Simulation summary

orthorhombic GeS (Pnma), (100) surface, against: water by band alignment (HSE06, as a correction to r2SCAN+rVV10) -> margin for making hydrogen at pH 7 by HSE06 0.63 eV, margin for making oxygen at pH 7 by HSE06 -0.14 eV, limiting margin for splitting neutral water by HSE06 -0.14 eV
Tl2Zn3S4 (001) (P-4m2), against: water by band alignment (HSE06, as a correction to r2SCAN+rVV10) -> margin for making hydrogen at pH 7 by HSE06 1.32 eV, margin for making oxygen at pH 7 by HSE06 -1.01 eV, limiting margin for splitting neutral water by HSE06 -1.01 eV
Bi2ThO4S (10-14) (R-3m), against: water by band alignment (HSE06, as a correction to r2SCAN+rVV10) -> margin for making hydrogen at pH 7 by HSE06 1.36 eV, margin for making oxygen at pH 7 by HSE06 0.46 eV, limiting margin for splitting neutral water by HSE06 0.46 eV
BiCdO2I (010) (Amm2), against: water by band alignment (HSE06, as a correction to r2SCAN+rVV10) -> margin for making hydrogen at pH 7 by HSE06 0.85 eV, margin for making oxygen at pH 7 by HSE06 0.62 eV, limiting margin for splitting neutral water by HSE06 0.62 eV